Simulation summary

We ran DFT-HSE06 on W₃NbC₄ [#187] and found that its density of electronic states g(E) within roughly 0.2 eV on either side of the Fermi level is 0.240 states/eV per atom. When LaScO₃ (lanthanum scandate) [#194] is calculated with DFT-r2SCAN (remark: without LO-TO splitting), the highest phonon wavenumber at q = 0 (without LO–TO splitting) is 696 cm⁻¹. When In₃SbTe₂ (IST) [#139] is calculated with DFT-HSE06 (remark: without LO-TO splitting), the highest phonon wavenumber at q = 0 (without LO–TO splitting) is 122 cm⁻¹. When K₃NaTe₄O₁₀ [#6] is calculated with r²SCAN+D3(BJ), the theoretical band gap Eg is 2.45 eV. Experiment gives HgO (montroydite, orthorhombic, Pnma) a density of 11.1 g/cm³ (277 K). We ran DFT-r2SCAN on rock-salt mercury(II) oxide [#225] and found that its cell parameter a is 4.857 Å, its crystallographic density Dx is 12.56 g/cm3, its average nearest-neighbor distance is 2.428 Å and its mean bond length at the Hg site for 6-fold coordination is 2.428 Å. When Cd₂Si₂PSb₃ [#5] is calculated with HISS+SOC, the theoretical band gap Eg is 1.30 eV. We ran DFT-HSE06 on La₃P₂Se [#12] and found that its theoretical band gap Eg is 0.00 eV. When WC-type molybdenum mononitride is calculated with DFT-r2SCAN (remark: without LO-TO splitting), the highest phonon wavenumber at q = 0 (without LO–TO splitting) is 504 cm⁻¹. We ran DFT-r2SCAN on CrCu₃As₂ [#115] and found that its cell parameter a is 3.826 Å, its cell length c is 5.918 Å, its crystallographic density Dx is 7.524 g/cm3 and its average nearest-neighbor distance is 2.452 Å. We ran DFT-PBEsol on MgB₂Se₃S [#8] and found that its conduction-band effective mass is 0.52 m_0. When Zr4CN3 [Amm2] is calculated with vdW-DF3-opt1, the ΔEf is -1.31 eV atom⁻¹. When MgAgZn [#107] (keeping the MgRhZn lattice) is calculated with DFT (LDA), the density of electronic states g(E) within roughly 0.2 eV on either side of the Fermi level is 0.231 states/eV per atom and the mean magnitude of the group velocity on the Fermi surface is 11.13 10⁵ m/s. We ran PET-MAD-S 1.6 (machine-learned potential) on Al₄P₂AsSb [#25] and found that its Voigt–Reuss–Hill shear modulus is 38.86 GPa, its Young's modulus (Voigt–Reuss–Hill average) is 97.72 GPa, its Voigt-Reuss-Hill Poisson ratio ν_VRH is 0.257, its theoretical Vickers hardness (Hv, empirical model) is 5.868 GPa, its longitudinal sound speed in the polycrystalline material is 6.018 km/s and its polycrystalline transverse sound velocity is 3.440 km/s. We ran DFT-PBEsol on CdGaSbTe [#160] and found that its wavenumber of the lowest-lying optical phonon at the Brillouin zone centre (negative if imaginary) is 33.66 cm⁻¹. When TiNbC₂ [#160] is calculated with HSE12s+SOC, the volume per atom is 10.7 Å³ per atom. When ZnCdSn₂O₆ [#146] is calculated with DFT-r2SCAN, the static k value is 15.0. When InB₃N₄ [#115] is calculated with DFT-r2SCAN, the theoretical band gap Eg is 1.86 eV. When K₂CdGeSe₄ [#82] is calculated with SevenNet-0+D3(BJ) (machine-learned potential) (remark: doubtful: the cell is unstable against strain in DFT), the elastic stiffness coefficient c11 is 47.52 GPa, the elastic stiffness coefficient c12 is 24.59 GPa, the elastic stiffness coefficient c13 is 16.87 GPa, the elastic stiffness coefficient c33 is 22.15 GPa and the elastic stiffness coefficient c44 is 5.99 GPa. We ran DFT-r2SCAN on Ge2Si [P3m1] (-2.25% biaxial strain in the (0001) plane) and found that its lattice strain perpendicular to the (0001) planes is 0.799 %. When WIr [#65] (keeping the VIr lattice) is calculated with DFT-r2SCAN, the density of electronic states g(E) within roughly 0.2 eV on either side of the Fermi level is 0.687 states/eV per atom, the mean magnitude of the group velocity on the Fermi surface is 4.285 10⁵ m/s, the directionally averaged bare plasma frequency is 5.782 eV and the direction-averaged ρλ is 7.896 10⁻¹⁶ Ω m². We ran GW (G0W0 from PBE) on AlB₂PAs₂ [#44] (under uniaxial strain of +2% in the [010] direction) and found that its theoretical band gap Eg is 1.25 eV. When Na3LiO2 [P-4m2] is calculated with DFT-PBEsol, the ΔEf is -1.32 eV atom⁻¹. We ran WC on Au₂HgSiTe₄ [#121] and found that its ΔEf is 0.07 eV atom⁻¹. When TaAu5 [C2/m] is calculated with DFT-r2SCAN, the crystallographic density Dx is 18.30 g/cm3, the average nearest-neighbor distance is 2.818 Å, the cell parameter a is 9.216 Å, the lattice parameter b is 3.639 Å, the cell length c is 6.673 Å and the angle between the a and c axes of the conventional cell is 109.1 deg.